Computed values

Q: What does r2SCAN+rVV10 give for Cs2AuF (space group P21/m)?
A: The ρ_calc is 5.71 g/cm^3, the energy above the lowest-energy combination of other phases is 85 meV atom⁻¹ and the cohesive energy per atom is 3.10 eV atom⁻¹.